Computed values

- BaAu₂GaSi (Cmme, no. 67), Ag substituting for Au (4-fold site), sublattice concentration 1/12: hybrid DFT (HSE06) density of states within about 0.4 eV of the Fermi level 0.410 states/eV per atom
- Zr₅Ru(110) slab (P4/mmm, no. 123), 4.6 Å thick film: EV93 density of states within about 0.2 eV of the Fermi level 1.237 states/eV per atom
- In5Al3P7As (R3m), neutral As-on-P antisite (site 2 of 7), 64-atom cell: vdW-DF computed widest gap near the Fermi level 0.871 eV, computed gap between filled and empty levels 0.871 eV
- PtPd₃Se₈ (C2/m, no. 12), neutral Pd vacancy defect (site 2 of 2), supercell of 36 atoms: DFT (r2SCAN) density of states within about 0.4 eV of the Fermi level 0.328 states/eV per atom
- TiRh₄Al₅ (P4/mmm, no. 123): OFR2 density of states within about 0.4 eV of the Fermi level 0.376 states/eV per atom
- Ru₃Ir₂NiAl₂(110) slab (P4/mmm, no. 123), 5.8 Å thick film: DFT (PBEsol) work function 5.04 eV
- Ag₂HgGeTe₄ (I4̄2m, no. 121): HSE12s computed smallest direct gap 0.268 eV
- ordered W₀.₂₅Mo₀.₇₅Se₁.₅Te₀.₅ (P6̄m2, no. 187), P substituting for Te, sublattice concentration 1/6: HSE06+D3(BJ) (remark: doubtful) computed widest gap near the Fermi level 0.562 eV, net spin moment of the cell 0.500 μB, largest spin moment on one atom 0.102 μB
- Ti₄CrPd₃ (P4/mmm, no. 123): DFT (PBEsol) lowest optical phonon at the zone centre (negative if imaginary) 63.20 cm⁻¹
- Sc5Sb4S (I4/mmm), (100) surface, 6.0 Å film: DFT (r2SCAN) work function 3.96 eV
- Hf₃MoRu₂(110) slab (P4/mmm, no. 123), 9.1 Å thick film: DFT (PBEsol) density of states within about 0.2 eV of the Fermi level 1.077 states/eV per atom
- NiBiAsO₅ (P1̄, no. 2): PBEsol+DMFT largest lasting moment of a d shell in the paramagnet 1.884 μB, largest instantaneous moment of a d shell 1.916 μB
- ordered CsMg₀.₅Zn₀.₅TlF₄ (Amm2, no. 38): hybrid DFT (HSE06) density 5.864 g/cm³, mean distance to the nearest neighbour 2.255 Å, lattice constant a 5.893 Å, lattice constant b 5.892 Å, lattice constant c 14.94 Å, mean distance from Mg to its 6 nearest neighbours 2.019 Å
- MgZnGaAl₂ (I4mm, no. 107), Li substituting for Mg, sublattice concentration 1/5: hybrid DFT (HSE06) substitution energy -0.27 eV
- In2Ga2SSe3 (Pm), sheet, 1 layer: DFT-LDA (remark: doubtful) electron affinity 4.69 eV
- PtPd5Cu6 (Cmmm), (010) surface, 18.9 Å film: DFT (r2SCAN) surface energy 1.66 J/m²